First-principles data

[HSE06 with spin–orbit coupling] GaAs1−xSbx (x = 0.125)/GaAs on GaAs(110): electron barrier from GaAs0.875Sb0.125 into GaAs = 0.00553 eV, hole barrier from GaAs0.875Sb0.125 into GaAs = 0.225 eV, calculated energy gap of GaAs0.875Sb0.125 = 1.07 eV, calculated energy gap of GaAs = 1.30 eV
[HSE06 with spin–orbit coupling] AlP1−xSbx (x = 0.4375)/AlAs on GaAs(001): electron barrier from AlP0.5625Sb0.4375 into AlAs = 0.129 eV, hole barrier from AlP0.5625Sb0.4375 into AlAs = 0.609 eV, calculated energy gap of AlP0.5625Sb0.4375 = 1.23 eV, calculated energy gap of AlAs = 1.97 eV
[HSE06 with spin–orbit coupling] InxAl1−xAs (x = 0.1875)/GaAs on In0.1875Al0.8125As(001): electron barrier from In0.1875Al0.8125As into GaAs = -0.367 eV, hole barrier from In0.1875Al0.8125As into GaAs = -0.533 eV, calculated energy gap of In0.1875Al0.8125As = 1.97 eV, calculated energy gap of GaAs = 1.07 eV
[HSE06 with spin–orbit coupling] In0.625Ga0.375P/AlAs on GaAs(001): electron barrier from In0.625Ga0.375P into AlAs = 0.111 eV, hole barrier from In0.625Ga0.375P into AlAs = 0.115 eV, calculated energy gap of In0.625Ga0.375P = 1.75 eV, calculated energy gap of AlAs = 1.97 eV
[HSE06 with spin–orbit coupling] In0.8125Al0.1875As0.1875P0.8125/In0.875Ga0.125As0.4375P0.5625 on InP(001): electron barrier from In0.8125Al0.1875As0.1875P0.8125 into In0.875Ga0.125As0.4375P0.5625 = -0.364 eV, hole barrier from In0.8125Al0.1875As0.1875P0.8125 into In0.875Ga0.125As0.4375P0.5625 = -0.217 eV, calculated energy gap of In0.8125Al0.1875As0.1875P0.8125 = 1.52 eV, calculated energy gap of In0.875Ga0.125As0.4375P0.5625 = 0.939 eV
[HSE06 with spin–orbit coupling] CdSe/CdS on CdS0.5Se0.5(110): electron barrier from CdSe into CdS = 0.00914 eV, hole barrier from CdSe into CdS = 0.574 eV, calculated energy gap of CdSe = 1.35 eV, calculated energy gap of CdS = 1.94 eV
[HSE06 with spin–orbit coupling] Zn0.375Cd0.625S0.0625Se0.9375/AlAs1−xSbx (x = 0.5) on ZnS0.25Te0.75(110) (remark: this method failed a lab check: barrier for electrons): electron barrier from Zn0.375Cd0.625S0.0625Se0.9375 into AlAs0.5Sb0.5 = 0.895 eV
[HSE06 with spin–orbit coupling] ZnxCd1−xTe (x = 0.125)/CdxMg1−xTe (x = 0.4375) on Zn0.25Cd0.75Te(001): electron barrier from Zn0.125Cd0.875Te into Cd0.4375Mg0.5625Te = 0.479 eV, hole barrier from Zn0.125Cd0.875Te into Cd0.4375Mg0.5625Te = 0.395 eV, calculated energy gap of Zn0.125Cd0.875Te = 1.30 eV, calculated energy gap of Cd0.4375Mg0.5625Te = 2.18 eV
[HSE06 with spin–orbit coupling] Al0.875Ga0.125P0.75Sb0.25/AlxGa1−xAs (x = 0.9375) on AlAs0.625P0.375(001): electron barrier from Al0.875Ga0.125P0.75Sb0.25 into Al0.9375Ga0.0625As = 0.141 eV, hole barrier from Al0.875Ga0.125P0.75Sb0.25 into Al0.9375Ga0.0625As = 0.231 eV, calculated energy gap of Al0.875Ga0.125P0.75Sb0.25 = 1.50 eV, calculated energy gap of Al0.9375Ga0.0625As = 1.87 eV
[HSE06 with spin–orbit coupling] Si1−xGex (x = 0.53125)/Ge on Si0.25Ge0.75(001): electron barrier from Si0.46875Ge0.53125 into Ge = 0.261 eV, hole barrier from Si0.46875Ge0.53125 into Ge = -0.394 eV, calculated energy gap of Si0.46875Ge0.53125 = 0.836 eV, calculated energy gap of Ge = 0.704 eV
[HSE06 with spin–orbit coupling] In0.4375Ga0.5625As0.5625P0.4375/Al0.1875Ga0.8125As0.125P0.875 on GaAs(001): electron barrier from In0.4375Ga0.5625As0.5625P0.4375 into Al0.1875Ga0.8125As0.125P0.875 = 0.157 eV, hole barrier from In0.4375Ga0.5625As0.5625P0.4375 into Al0.1875Ga0.8125As0.125P0.875 = 0.255 eV, calculated energy gap of In0.4375Ga0.5625As0.5625P0.4375 = 1.28 eV, calculated energy gap of Al0.1875Ga0.8125As0.125P0.875 = 1.69 eV
[HSE06 with spin–orbit coupling] MgSe/CdxMg1−xSe (x = 0.8125) on GaSb(001): electron barrier from MgSe into Cd0.8125Mg0.1875Se = -1.06 eV, hole barrier from MgSe into Cd0.8125Mg0.1875Se = -0.579 eV, calculated energy gap of MgSe = 3.36 eV, calculated energy gap of Cd0.8125Mg0.1875Se = 1.72 eV
[HSE06 with spin–orbit coupling] AlxGa1−xAs (x = 0.0625)/GaAs1−xPx (x = 0.6875) on GaAs(001): electron barrier from Al0.0625Ga0.9375As into GaAs0.3125P0.6875 = 0.144 eV, hole barrier from Al0.0625Ga0.9375As into GaAs0.3125P0.6875 = 0.139 eV, calculated energy gap of Al0.0625Ga0.9375As = 1.37 eV, calculated energy gap of GaAs0.3125P0.6875 = 1.66 eV
[HSE06 with spin–orbit coupling] GaAs/AlAs0.9375P0.0625 on GaAs(001): electron barrier from GaAs into AlAs0.9375P0.0625 = 0.0659 eV, hole barrier from GaAs into AlAs0.9375P0.0625 = 0.617 eV, calculated energy gap of GaAs = 1.30 eV, calculated energy gap of AlAs0.9375P0.0625 = 1.99 eV
[HSE06 with spin–orbit coupling] Al0.75Ga0.25As0.1875P0.5625Sb0.25/Ge on Cd0.625Mg0.375S(110) (remark: this method failed a lab check: barrier for electrons): electron barrier from Al0.75Ga0.25As0.1875P0.5625Sb0.25 into Ge = -0.359 eV
[HSE06 with spin–orbit coupling] ZnxCd1−xSe (x = 0.1875)/Hg0.1875Cd0.3125Mg0.5S0.3125Se0.6875 on InP(001): electron barrier from Zn0.1875Cd0.8125Se into Hg0.1875Cd0.3125Mg0.5S0.3125Se0.6875 = 0.216 eV, hole barrier from Zn0.1875Cd0.8125Se into Hg0.1875Cd0.3125Mg0.5S0.3125Se0.6875 = 0.369 eV, calculated energy gap of Zn0.1875Cd0.8125Se = 1.46 eV, calculated energy gap of Hg0.1875Cd0.3125Mg0.5S0.3125Se0.6875 = 2.04 eV